Calculated properties

r2SCAN gives Ta₃Mn₃Co₃AlGa₂ (Imm2) a mean distance from Al to its 8 nearest neighbours of 2.543 Å.
r2SCAN predicts that Co6Mg3Al2Si (Immm) has a mean distance from Al to its 8 nearest neighbours of 2.511 Å.